Calculated properties

We ran r²SCAN on Y2Ni3PdP4 (P-4m2) and found that its ratio of absorption cross-section to particle volume for a small sphere suspended in water at wavelengths of 400 to 700 nm is 16 μm²/μm³ and its ratio of absorption cross-section to particle volume for a small sphere suspended in water at wavelengths of 700 to 1350 nm is 6.3 μm²/μm³.